Simulation summary

compound	case	method	remark	areal density of contacts between nitrogen in the film and niobium in the electrode [per nm²]	smallest interatomic separation between film-side N and electrode-side Nb [Å]	average N(film)–Nb(electrode) contact distance [Å]	areal density of contacts between aluminum in the film and niobium in the electrode [per nm²]	smallest interatomic separation between film-side Al and electrode-side Nb [Å]	average Al(film)–Nb(electrode) contact distance [Å]
zero-bias junction of w-AlN(0001) with Nb-terminated NbN(111) on both sides	8 cation planes thick, rock-salt NbN strained to fit the film, abrupt single-domain model, at the interface that the polarization points away from	r2SCAN+rVV10	not checked against measurements; an electrode reconstructed	12.0	2.11	2.11	36.0	3.20	3.20